DFT results

PBEsol gives the (0 0 1) facet of strontium selenite (P2₁/m) (18.7 Å thin film) an electron affinity of 2.0 eV.

PBEsol gives the (010) surface of Rb2CaSn2Se4 (C2/m) (8.3 Å film) an electron affinity of 3.2 eV.

r2SCAN gives the (0 1 0) facet of InAl₄As₃Sb₂ (Imm2) (8.4 Å thin film) an electron affinity of 4.1 eV.

r2SCAN predicts that a (10-10) film of Cs2LaAgI6 (about 7 Å thick, with Br for the outermost I) has an electron affinity of 2.1 eV.

HSE06 gives a thin film exposing the (11-20) face of RbScS₂ (approx. thickness 10 Å, Na instead of the outermost Rb) an electron affinity of 2.8 eV.

HISS predicts that the (11-20) facet of CdHg₃S₂Te₂ (R3m) (4.4 Å thin film) has an electron affinity of 3.7 eV.

HSE03 gives the (1 0 0) facet of KNa₂VO₄ (I-42m) (5.7 Å thin film) an electron affinity of 1.8 eV.

HISS predicts that the (010) surface of CdHg2Te3 (Cc) (6.9 Å film) has an electron affinity of 3.7 eV.

HSE06 predicts that the (100) surface of BeAg2SnSe4 (I-4) (8.8 Å film) has an electron affinity of 3.7 eV.

HSE06 gives the (0 1 0) facet of Cs₂SnHg₂Te₄ (C2/m) (7.0 Å thin film) an electron affinity of 2.4 eV.

HSE06 gives the (0 0 1) facet of Cs₄PtO₄ (I4/m) (8.8 Å thin film) (remark: doubtful: this k-mesh is coarse for a metal) an electron affinity of 2.1 eV.

PBEsol gives the (0 1 0) facet of Ag₂SiTe₃ (Cmc2₁) (7.6 Å thin film) an electron affinity of 4.2 eV.